Calculated properties

Ga:CdSe in the wurtzite (P6₃mc) structure at [Ga] = 4.9×10²⁰ cm⁻³, i.e. 2.78% of the Cd sites, ordered neutral dopants, r2SCAN+rVV10 lattice parameters of the pristine host, spin-orbit coupling neglected / HSE06 on r2SCAN geometries (remark: not checked against measurements) / E_F − E_C (rigid-band approximation, undoped host at the same electron concentration) 1.107 eV / DOS at the Fermi level in the rigid-band approximation (undoped host, same electron density) 1e+21 per eV per cm³
the reaction HCHO* → HCO* + H* on Rh(111) precovered with 6.0 Cl per nm², 1.01 nm² cell / harmonic transition-state theory on optB88-vdW//rev-vdW-DF2 (remark: the same calculation in rev-vdW-DF2 missed its lab check on clean surfaces' barriers) / log10(k_1/s⁻¹), forward step, T = 200 °C 9.9 / log10(k_1/s⁻¹), forward step, T = 300 °C 10.2 / log10(k_1/s⁻¹), forward step, T = 400 °C 10.5 / log10 of the reverse reaction rate per site in s⁻¹ at unit coverages and 300 °C 7.3
Ta substituting for Al at the (211) twin boundary in θ-CuAl2, one solute atom per 0.74 nm² / r2SCAN meta-GGA (remark: not checked against measurements) / Rice-Wang change in work of separation per solute atom, solute at its most stable site on either fracture surface (negative if embrittling) 0.62 eV / ΔW_sep (solute at its lowest-energy fracture-surface site) 0.13 J/m^2 / free surface segregation energy E_seg (bulk CuAl2 substitutional reference, solute in its lowest-energy site on either fracture surface, exothermic negative) -0.03 eV
gas-phase dissociation TeMe(OSiMe3)⁻ → TeMe + OSiMe3⁻ / ωB97M-V//ωB97X-D3(BJ) (remark: not checked against measurements) / ΔE of dissociation at 0 K 0.68 eV
an As vacancy with added H near the interface of Al2O3 on cation-terminated In0.5Ga0.5As(001), 2.0 Å into the In0.5Ga0.5As from interface 1, the upper cation-terminated (001) face of In0.5Ga0.5As against Al2O3 / HSE06 hybrid DFT (remark: one site in one model; includes a wider rearrangement of the stack; the passivant doesn't stay bonded at the defect; its depth differs with its charge; not checked against measurements) / energy gain on capture of a free H atom (positive if bound) without change of the charge state +1 1.79 eV / hydrogen binding energy referenced to the free atom (Fermi energy at the In0.5Ga0.5As valence-band maximum, positive if favourable) 2.27 eV
the second transition state in the aqueous cleavage of the Si-O bond of Si(OH)3-OSi(OSiH3)3 (a cluster model of SiO2) by HF with H3O⁺, 3 further explicit waters, etchant at 1 mol/L, its parts already together, associative path; at this point: H transfer / B3LYP-D4/C-PCM / length of the Si–O bond to the leaving group 1.833 angstrom / imag. freq. (abs. value) 447 cm^-1
cleavage of the Al–N bond by aqueous HF2⁻ in the Al(OH)2(H2O)-NHAl(OH)2(H2O) cluster model of AlN, 3 extra explicit H2O, [etchant] = 1 M, incoming ligand coordinates to the metal first / ωB97M-V/C-PCM//B3LYP-D4 (remark: this method missed its lab check; includes the metal's uptake of water; the metal may hold too few waters; forms with a further bridge, which can be much lower, were left out) / ΔG of the product complex vs. separated reactants (25 °C) -126.3 kJ mol⁻¹
WSi2 [I4/mmm], Ca migration by the vacancy mechanism, on Si's site, paired with a vacancy of Si / PBEsol on r2SCAN geometries (remark: not checked against measurements; may not be converged with the cell's size) / solute–vacancy binding enthalpy at 0 K (positive when the pair is bound) 0.92 eV
In-Ga-Zn oxide (amorphous, 10:1:1 metal atomic ratio), O atom (bonded to 3 In; 2.84 Å from the defect) at an O vacancy (charge +2; the missing O was bonded to 4 In; nearest metals In at 2.1 Å, In at 2.2 Å, In at 2.5 Å, In at 2.6 Å and Zn at 3.4 Å) / r2SCAN meta-GGA (remark: such values missed their lab check; a learned potential made the glass) / ¹⁷O quadrupolar coupling constant C_Q 5.31 MHz / asymmetry parameter η of the electric field gradient tensor 0.24
clean ZnS(110) in the B3 (zinc-blende) structure, etch step XeF2(g) → F (on 1 Zn) + XeF (on 1 S) (XeF2 breaking its Xe-F bond), simulation cell with a 1.22 nm² cross-section parallel to the surface / HSE06-D3(BJ)//r2SCAN+rVV10 (remark: not checked against measurements) / adsorption energy of the reactant in the initial state, negative when bound -0.63 eV / E(product) − E(separated reactants) -0.53 eV
copper [No. 225], substitutional Co-Mn pair (both on Cu sites), 108-site cell, d = 4.38 Å (sites 4.37 Å apart), 2 host neighbours in common, FM-aligned moments / r2SCAN meta-GGA / V_rel(pair) − ΣV_rel(isolated defects) -0.2 Å3 / largest displacement among the host lattice atoms 0.03 angstrom / net Bader charge of cobalt 0.19 e / shortest Co-Cu interatomic distance 2.52 angstrom / Co off-site displacement 0.01 angstrom / net Bader charge of manganese 0.72 e
amorphous indium gallium oxide with an atomic In:Ga ratio of 1:1, In atom (bonded to 5 O; to 6 O without the defect; 1.98 Å from the defect) at an O vacancy (charge 0; the missing O was bonded to 3 In and 1 Ga; nearest metals In at 1.7 Å, In at 2.0 Å, In at 2.4 Å, Ga at 2.4 Å and Ga at 3.4 Å) / LAK on r2SCAN geometries (remark: such values missed their lab check, which had only other elements; a learned potential made the glass) / ¹¹⁵In nuclear quadrupole coupling constant (C_Q) -168 MHz
a-ZrSiO4, one H2O molecule, at one cell's bottleneck, in a ring of 4 Zr, 2 Si and 6 O atoms, centred 2.03 Å from the nearest atom of the undisturbed glass, closest contact H to O 1.63 Å, at the transition state / r2SCAN+rVV10 (remark: a learned potential made the glass; for the intact gas, which may also react with the glass; a lower path may be missing) / largest harmonic wavenumber of the guest species with the host immobilized 3650 cm^-1 / guest harm. vib. freq. (2nd highest, glass fixed) 3470 cm^-1 / 3rd highest harmonic vibrational wavenumber of the guest in the rigid glass 1550 cm^-1 / 4th highest harmonic frequency of the guest (host atoms fixed) 860 cm^-1 / 5th highest harmonic frequency of the guest (host atoms fixed) 720 cm^-1 / 6th highest harmonic frequency of the guest (host atoms fixed) 480 cm^-1
reaction Ni(iPr-amd)2* → Ni(iPr-amd)* + iPr-amd* on Al/Ni-terminated NiAl(110) precovered with 2.4 CH3 per nm², 1.64 nm² cell, iPr-amd: N,N'-diisopropylacetamidinate / harmonic transition-state theory on r2SCAN+rVV10//rev-vdW-DF2 (remark: the same calculation in rev-vdW-DF2 missed its lab check on clean surfaces' barriers; only an estimate, as no saddle converged; may be too fast, as any rise to the separated fragments isn't counted) / log10(k_1/s⁻¹), forward step, T = 200 °C 8.8 / log10(k_1/s⁻¹), forward step, T = 300 °C 9.5 / log10(k_1/s⁻¹), forward step, T = 400 °C 10.1
hexagonal La2O3 [P-3m1], Co on La's site, net spin 5 μB at charge +3 and 6 μB at charge +2 / r2SCAN meta-GGA (remark: the same atoms are lower as another defect; may be a broken-symmetry spin state; the spin is unsure; one charge would lose its carrier to a band; such energies were too low in their lab check) / vertical emission energy for radiative electron capture at charge state +3 3.58 eV
Ag(100) slab, initially bare, with F surface coverage of 0.8 atoms per square nanometre, simulation cell with a 1.33 nm² cross-section parallel to the surface / RPBE//r2SCAN+rVV10 (remark: r2SCAN+rVV10 missed its lab check on level shifts) / E_vac − E_F 4.24 eV / ΔWF vs. unmodified surface 0.19 eV